[HSE06] tetragonal ordered Ga0.5Al1.5O3 (I41/amd): D_calc = 4.25 g/cc, formation energy ΔE_cp relative to the most competing phases = 46 meV atom⁻¹
[r2SCAN] tetragonal Ga5 Mg1 Ni1 (P4/mmm): D_calc = 6.30 g/cc, formation energy ΔE_cp relative to the most competing phases = 68 meV atom⁻¹, E_coh = 3.09 eV per atom, DOS at E_F = 0.30 per eV per atom